Within RPBE + harmonic transition-state theory on rescaled r2SCAN geometries and vibrations, migration of the boron interstitial in cubic TiN (titanium nitride) (No. 225) (B<sub>2</sub>H<sub>6</sub>/H<sub>2</sub> atmosphere at 1 bar per gas, treated as a dilute solid solution with no compound precipitation) (remark: not checked against measurements) is found to have a log10 of the permeability in atoms/(m s) (100 °C) of -49.7, a log10 of the permeability in atoms/(m s) (400 °C) of -15.2 and a log10 of the permeability in atoms/(m s) (800 °C) of 0.9.